Relaxed structures from a DFT study of Ga at the Σ5 (310)[001] symmetric tilt grain boundary in bcc Mo

They can include metastable forms and reference structures, such as a clean host or a free molecule. Learned potentials proposed many of the starting structures, and made any amorphous part.

A slab (GaMo129), relaxed in r2SCAN with the first 15 atoms held:
130
Lattice="7.8769 4.9818 0 -7.8769 4.9818 0 0 0 37.72" pbc="T T F"
Mo -1.161 1.522 17.173
Mo 1.989 1.522 17.173
Mo -2.737 6.504 17.173
Mo 0.414 6.504 17.173
Mo 3.565 6.504 17.173
Mo -4.721 4.457 18.357
Mo -1.57 4.457 18.357
Mo 1.581 4.457 18.357
Mo 4.732 4.457 18.357
Mo 0.005 9.439 18.357
Mo -1.973 1.498 19.564
Mo 1.178 1.498 19.564
Mo -3.548 6.48 19.564
Mo -0.397 6.48 19.564
Mo 2.754 6.48 19.564
Ga 1.901 8.484 6.397
Mo -2.89 3.448 6.503
Mo 0.317 3.386 6.487
Mo 3.486 3.388 6.487
Mo -1.189 8.428 6.499
Mo 1.899 1.525 7.257
Mo -1.262 1.594 7.291
Mo 0.307 6.512 7.339
Mo 3.488 6.508 7.34
Mo -2.819 6.576 7.292
Mo -1.259 4.504 8.235
Mo 1.899 4.484 8.231
Mo 5.055 4.503 8.236
Mo -4.384 4.53 8.288
Mo 0.302 9.512 8.287
Mo 1.9 7.487 9.24
Mo -2.832 2.483 9.295
Mo 0.324 2.506 9.28
Mo 3.474 2.506 9.281
Mo -1.243 7.464 9.295
Mo -5.977 5.489 10.269
Mo -2.823 5.485 10.266
Mo 0.318 5.487 10.272
Mo 3.481 5.486 10.274
Mo 6.623 5.485 10.266
Mo -4.401 3.506 11.273
Mo -1.249 3.507 11.264
Mo 1.902 3.505 11.268
Mo 5.053 3.506 11.264
Mo 0.327 8.487 11.273
Mo 1.896 6.499 12.246
Mo 0.32 1.516 12.261
Mo -4.406 6.498 12.261
Mo -1.25 6.496 12.274
Mo 5.041 6.495 12.274
Mo -5.981 4.502 13.261
Mo -2.832 4.504 13.256
Mo 0.321 4.501 13.262
Mo 3.471 4.5 13.263
Mo 6.624 4.505 13.256
Mo -1.252 2.52 14.249
Mo -2.829 7.501 14.248
Mo 0.323 7.498 14.248
Mo 3.473 7.498 14.248
Mo 1.899 2.516 14.251
Mo 0.329 0.51 15.245
Mo -4.397 5.491 15.246
Mo 1.904 5.492 15.244
Mo -1.246 5.492 15.253
Mo 5.053 5.491 15.254
Mo -2.84 3.52 16.249
Mo 0.311 3.519 16.248
Mo 3.461 3.519 16.249
Mo -1.264 8.502 16.248
Mo 1.886 8.501 16.25
Mo -3.456 3.495 20.467
Mo -0.305 3.494 20.467
Mo 2.845 3.494 20.467
Mo -1.88 8.476 20.467
Mo 1.27 8.476 20.467
Mo -0.32 0.481 21.474
Mo -5.046 5.463 21.475
Mo -1.895 5.463 21.474
Mo 1.256 5.463 21.473
Mo 4.405 5.464 21.474
Mo -1.89 2.495 22.486
Mo 1.261 2.495 22.485
Mo -3.465 7.476 22.485
Mo -0.314 7.476 22.486
Mo 2.837 7.476 22.485
Mo -6.612 4.48 23.461
Mo -3.461 4.48 23.462
Mo -0.31 4.48 23.462
Mo 2.841 4.48 23.461
Mo 5.991 4.48 23.461
Mo -0.311 1.489 24.46
Mo -5.038 6.471 24.46
Mo -1.887 6.471 24.46
Mo 1.264 6.471 24.459
Mo 4.415 6.471 24.46
Mo -5.045 3.487 25.463
Mo -1.894 3.487 25.463
Mo 1.256 3.487 25.463
Mo 4.407 3.487 25.463
Mo -0.319 8.469 25.463
Mo -6.62 5.473 26.452
Mo -3.469 5.473 26.452
Mo -0.319 5.473 26.452
Mo 2.832 5.473 26.452
Mo 5.983 5.473 26.452
Mo -3.465 2.473 27.462
Mo -0.314 2.473 27.462
Mo 2.837 2.473 27.462
Mo -1.89 7.455 27.462
Mo 1.261 7.455 27.462
Mo -5.04 4.469 28.431
Mo -1.889 4.469 28.431
Mo 1.262 4.469 28.431
Mo 4.412 4.469 28.431
Mo -0.314 9.451 28.431
Mo -1.89 1.494 29.477
Mo 1.261 1.494 29.477
Mo -3.465 6.476 29.477
Mo -0.314 6.476 29.476
Mo 2.836 6.476 29.477
Mo -3.47 3.541 30.438
Mo -0.32 3.541 30.438
Mo 2.831 3.541 30.438
Mo -1.895 8.523 30.438
Mo 1.256 8.523 30.438
Mo -0.315 0.397 31.229
Mo -5.041 5.378 31.229
Mo -1.89 5.378 31.229
Mo 1.26 5.378 31.229
Mo 4.411 5.378 31.229

A slab (GaMo130), relaxed in r2SCAN with the first 15 atoms held:
131
Lattice="7.8769 4.9818 0 -7.8769 4.9818 0 0 0 37.72" pbc="T T F"
Mo -1.161 1.522 17.173
Mo 1.989 1.522 17.173
Mo -2.737 6.504 17.173
Mo 0.414 6.504 17.173
Mo 3.565 6.504 17.173
Mo -4.721 4.457 18.357
Mo -1.57 4.457 18.357
Mo 1.581 4.457 18.357
Mo 4.732 4.457 18.357
Mo 0.005 9.439 18.357
Mo -1.973 1.498 19.564
Mo 1.178 1.498 19.564
Mo -3.548 6.48 19.564
Mo -0.397 6.48 19.564
Mo 2.754 6.48 19.564
Mo -2.821 3.404 6.492
Mo 0.33 3.404 6.492
Mo 3.481 3.404 6.492
Mo -1.245 8.386 6.492
Mo 1.905 8.386 6.492
Mo -1.249 1.568 7.281
Mo 1.902 1.568 7.281
Mo -2.824 6.55 7.281
Mo 0.327 6.55 7.281
Mo 3.478 6.55 7.281
Mo -4.401 4.502 8.245
Mo -1.25 4.502 8.245
Mo 1.901 4.503 8.245
Mo 5.052 4.502 8.245
Mo 0.326 9.484 8.245
Mo -2.823 2.496 9.289
Mo 0.328 2.496 9.289
Mo 3.479 2.496 9.289
Mo -1.247 7.478 9.289
Mo 1.904 7.478 9.289
Mo -5.975 5.485 10.256
Mo -2.824 5.485 10.256
Mo 0.327 5.485 10.256
Mo 3.478 5.485 10.256
Mo 6.628 5.485 10.256
Mo -4.397 3.503 11.27
Mo -1.246 3.503 11.27
Mo 1.904 3.503 11.27
Mo 5.055 3.503 11.27
Mo 0.329 8.485 11.27
Mo 0.322 1.514 12.264
Mo -4.404 6.496 12.264
Mo -1.253 6.495 12.264
Mo 1.898 6.496 12.264
Mo 5.048 6.495 12.264
Mo -5.98 4.504 13.257
Mo -2.829 4.504 13.257
Mo 0.322 4.504 13.257
Mo 3.473 4.505 13.257
Mo 6.623 4.504 13.257
Mo -1.251 2.519 14.248
Mo 1.9 2.518 14.248
Mo -2.827 7.5 14.248
Mo 0.324 7.5 14.248
Mo 3.475 7.501 14.248
Mo 0.329 0.51 15.247
Mo -4.398 5.492 15.247
Mo -1.247 5.492 15.247
Mo 1.904 5.492 15.247
Mo 5.055 5.492 15.247
Mo -2.84 3.52 16.249
Mo 0.311 3.52 16.249
Mo 3.462 3.52 16.249
Mo -1.264 8.501 16.249
Mo 1.886 8.501 16.249
Mo -3.457 3.493 20.468
Mo -0.306 3.494 20.467
Mo 2.844 3.494 20.467
Mo -1.881 8.476 20.47
Mo 1.269 8.475 20.468
Mo -0.32 0.48 21.473
Mo -5.047 5.462 21.473
Mo -1.896 5.462 21.474
Mo 1.255 5.463 21.476
Mo 4.406 5.462 21.474
Mo -1.89 2.493 22.483
Mo 1.262 2.494 22.485
Mo -3.465 7.475 22.483
Mo -0.314 7.475 22.485
Mo 2.836 7.475 22.485
Mo -6.612 4.478 23.462
Mo -3.462 4.479 23.462
Mo -0.31 4.478 23.462
Mo 2.839 4.477 23.462
Mo 5.991 4.479 23.463
Mo -0.31 1.485 24.456
Mo -5.039 6.468 24.457
Mo -1.888 6.47 24.457
Mo 1.264 6.471 24.465
Mo 4.415 6.47 24.457
Mo -5.044 3.487 25.464
Mo -1.892 3.485 25.455
Mo 1.256 3.485 25.464
Mo 4.405 3.485 25.456
Mo -0.319 8.468 25.464
Mo -6.62 5.471 26.459
Mo -3.469 5.476 26.454
Mo -0.317 5.476 26.457
Mo 2.83 5.477 26.457
Mo 5.983 5.476 26.454
Mo -3.473 2.474 27.451
Mo -0.319 2.481 27.455
Mo 2.841 2.481 27.455
Mo -1.881 7.456 27.451
Mo 1.261 7.454 27.476
Mo -5.035 4.456 28.439
Mo -1.89 4.471 28.415
Mo 1.261 4.47 28.434
Mo 4.412 4.471 28.415
Mo -0.319 9.437 28.439
Mo -1.895 1.489 29.464
Mo 1.261 1.473 29.459
Mo -3.461 6.471 29.463
Mo -0.313 6.473 29.5
Mo 2.833 6.472 29.501
Mo -3.46 3.528 30.41
Mo -0.356 3.53 30.435
Mo 2.868 3.531 30.436
Mo -1.906 8.509 30.41
Mo 1.256 8.534 30.45
Mo -1.949 5.401 31.23
Mo 4.47 5.4 31.23
Mo -0.304 0.463 31.265
Mo 1.26 5.333 31.262
Mo -5.055 5.445 31.265
Ga 1.259 2.426 32.221
